When 2H-CuAlO2 is calculated with r²SCAN0, the calculated widest gap near the Fermi level is 4.705 eV and the calculated gap between filled and empty levels is 4.705 eV.

When N substituting for B in CaB12Sn [Fm-3m] (1 in 48) is calculated with HSE06 hybrid DFT, the calculated widest gap near the Fermi level is 0.376 eV and the calculated gap between filled and empty levels is 0.000 eV.